formula; symmetry; system; theory; frequency below which heat is carried (50%) [cm-1]; frequency below which heat is carried (90%) [cm-1]
Ba2AlSbO6; No. 225; at 600 kelvin; r2SCAN; 79; 311
Cr2Al; No. 139; at 600 kelvin; r2SCAN; 175; 248
Zn2V3O8; No. 12; at 300 kelvin; r²SCAN+U; 61; 223
Bi2S3; R-3m; at 300 K; r²SCAN+rVV10; 32; 143
La3Y13O24; No. 5; at 600 kelvin; r2SCAN; 54; 112
CuRhSnSe4; No. 74; at 300 kelvin; r2SCAN; 33; 76
Ti3W; No. 225; at 600 kelvin; r2SCAN; 76; 181
TlBaAsS4; No. 11; at 300 kelvin; r²SCAN+rVV10; 21; 206
Ba3Ta2VO9; No. 164; at 300 kelvin; r²SCAN+U; 64; 292
Ba2ZnBi2; No. 72; at 300 kelvin; r²SCAN+rVV10; 30; 63
PtS; P42/m; at 300 K; r2SCAN; 62; 128
SnB4S7; No. 31; at 600 kelvin; r2SCAN; 68; 328
Na3Cd2SbO6; No. 12; at 300 kelvin; r2SCAN; 53; 144
AgCrO2F2; P21/m; at 300 K; r²SCAN+U; 61; 435
CdI2-type HfSe2; -; at 300 kelvin; r²SCAN+rVV10; 38; 99
PbLa3VO8; No. 63; at 300 kelvin; r2SCAN; 47; 316